optB88-vdW run on Ga2AlPSb2 [Imm2, #44] (remark: doubtful: it includes the strain energy of another functional's geometry) finished: ΔHf = -0.26 eV/atom
MS0 run on Rb2SnHg2Te4 [C2/m, #12] finished: volume per atom = 36.6 Å^3/atom
DFT-r2SCAN run on Mg3Hf4Zr2 [P-1] finished: lattice constant a = 5.553 Å, unit cell dimension b = 5.558 Å, c lattice constant = 7.912 Å, ρ = 7.821 g/cm3, mean NN distance = 3.086 Å, shortest Mg–X distance (X in the first shell) = 3.195 Å
PET-OMAD-S (machine-learned potential) run on BaPt2Zn2 [I4/mmm] finished: Voigt–Reuss–Hill shear modulus = 28.46 GPa, VRH Young's modulus = 77.58 GPa, elastic modulus C11 = 133.9 GPa, elastic modulus C12 = 56.53 GPa, elastic modulus C13 = 86.11 GPa, elastic modulus C33 = 130.0 GPa
OFR2 run on PdAuIn [Imma, #74], on the lattice of NiAuIn finished: electronic density of states near the Fermi level (within about 0.2 eV) = 0.338 states/eV per atom
DFT-PBEsol run on AlSc2Ga2N5 [R-3m, #166] finished: bulk modulus B = 225 GPa
DFT-r2SCAN run on ZrNb4VN6 [R3] finished: ΔHf = -1.37 eV/atom
M06-HF run on Mg4Zn2S4TeSe [Cm, #8], +3% shear strain between [001] and [010] finished: theoretical band gap = 7.85 eV
DFT-PBEsol run on Nb3MoAl2C2 [P3m1, #156] finished: intrinsic resistivity at 300 K = 18.8 μΩ·cm
DSH run on MgAu2F8 [C2/m, #12] finished: theoretical band gap = 6.41 eV
rev-vdW-DF2 run on GeInSbSe [P3m1, #156], on the lattice of GeGaSbSe finished: lowest optical-branch frequency at the BZ center (negative for an imaginary mode) = 41.08 1/cm
DFT-r2SCAN run on ordered Ga0.8Al0.2N [I-4m2, #119] finished: ρ = 5.584 g/cm3, mean NN distance = 1.931 Å, lattice constant a = 3.164 Å, c lattice constant = 22.33 Å, average distance from the N site to its 4 nearest neighbors = 1.937 Å